Q: What does r2SCAN give for monoclinic RbTl₂BiF₆ (P2₁/c)?
A: The mean Bader charge (Rb) is 0.91 e, the mean Bader charge (Tl) is 0.87 e, the mean Bader charge (Bi) is 2.21 e and the mean Bader charge (F) is -0.81 e.

Task: estimate the r2SCAN result for cubic LiTaF₆ (Fm-3m).
Answer: field gradient Vzz (Li) 0.00 ×10²¹ V/m², field gradient Vzz (Ta) 0.00 ×10²¹ V/m², field gradient Vzz (F) 5.24 ×10²¹ V/m² and field gradient's asymmetry (F) 0.00

Q: What does r2SCAN give for hexagonal TbPdAl (P-62m)?
A: The interband ε2 (3 eV) is 11 and the interband ε2 (5 eV) is 6.6.

Task: estimate the r2SCAN result for monoclinic Rb₃MnSc₂S₆ (C2/m).
Answer: distance to the next valence band of its spin 0.24 eV

Task: estimate the r²SCAN+rVV10 result for orthorhombic ordered Cs₀.₇₅K₀.₂₅Cl (Cmmm).
Answer: electron density of states mass 0.43 m_e, effective density of conduction states at 300 K 7.1e+18 per cm³, distance to the next conduction band 0.39 eV, hole mass 2.3 m_e, hole density of states mass 11 m_e and effective density of valence states at 300 K 8.9e+20 per cm³

Q: What does r2SCAN give for rhombohedral Na₂SrPbF₆ (R3)?
A: The electron mass (in the ab plane) is 1.2 m_e and the electron mass (along c) is 0.62 m_e.

Task: estimate the r2SCAN result for Sc6MoAs2 (P-62m).
Answer: electrons per atom (filled shells, Sc 3d) 1.8, band centre from the Fermi level (filled shells, Sc 3d) -1.68 eV, electrons per atom (filled shells, Mo 4d) 5.7, band centre from the Fermi level (filled shells, Mo 4d) -1.62 eV, electrons per atom (filled shells, As 4s) 1.6 and band centre from the Fermi level (filled shells, As 4s) -11.48 eV

Task: estimate the r²SCAN shifted to the HSE06 gap result for orthorhombic RbCdAlF₆ (Imma).
Answer: refractive index at long wavelengths 1.43, electronic permittivity 2.05, refractive index at 589 nm 1.44, birefringence at long wavelengths 0.008, birefringence at 589 nm 0.008 and Abbe number 96

Q: What does r2SCAN give for orthorhombic BaBi(SeO₃)₂Cl (Cmc2₁)?
A: The volume is 16.8 Å³ per atom.

Q: What does r2SCAN give for tetragonal LaY₂AlO (P4/mmm)?
A: The calculated band gap is 0.00 eV.

Task: estimate the r2SCAN result for orthorhombic Gd₃OsO₇ (Amm2).
Answer: formation energy -2.97 eV per atom

Q: What does r2SCAN give for monoclinic K₂SiH₂F₄ (C2/m)?
A: The distance to the next valence band is 0.40 eV.